First-principles data

BaInO in Pbcm; DFT-r2SCAN; net magnetic moment μ 0.00 μB per atom